## β-PbF2(111), ligand transfer F* + SiHCl(CH3)2 → Cl* + SiHF(CH3)2, which hands Cl to a top Pb atom (originally bonded to 7 F), 1.35 nm² cell
r2SCAN+rVV10 results
remark: may include a rearrangement of the surface; other bonds change too
zero-point correction to the reaction energy (from the separated reactants to the separated products): 0.02 eV

## Ge(001)-(2×1) with no spectator adsorbates around the reaction site, reaction SnH3* → SnH2* + H* (decomposition of an adsorbed fragment; the group's H moves to a surface Ge atom that is bonded to its site, and its Sn atom bonds to a surface Ge atom that is bonded to its site) at neighbouring atoms of two dimers in one row (Ge-SnH3 and Ge-H), 2.56 nm² surface cell
r2SCAN+rVV10 results
remark: a state with two lone dangling bonds may have a lower, spin-polarized form
zero-point correction to the reaction energy: 0.02 eV

## SnF4(001) surface, ligand transfer F* + BCl3 → Cl* + BFCl2, which hands Cl to a top Sn atom (originally bonded to 6 F; already with 2 Cl in place of as many F), 1.65 nm² surface cell
r2SCAN+rVV10 results
remark: the product has a lower form
zero-point correction to the reaction energy (from the separated reactants to the separated products): -0.01 eV

## hydroxylated bixbyite Y2O3(111) with 3.1 bridging OH/nm², reaction OH* + CF3COOH → O2CCF3* + H2O (surface group's replacement), 1.94 nm² surface cell
r2SCAN+rVV10 results
zero-point correction to the reaction energy (from the separated reactants to the separated products): -0.08 eV